We ran PET-MAD-S 1.6 (machine-learned potential) on Nb4Se7S [No. 160] (remark: doubtful: it includes the strain energy of another functional's geometry) and found that its ΔEf is -1.02 eV atom⁻¹.